YLaGe₃(001) [Cmcm, #63], 6.0 Å thick film by HSE => theoretical band gap 0.0 eV